GaAl4P2As3 in I-4m2, +1.5% uniaxial strain along [110] by PET-OMat-S (machine-learned potential) => volume 23 Å³ per atom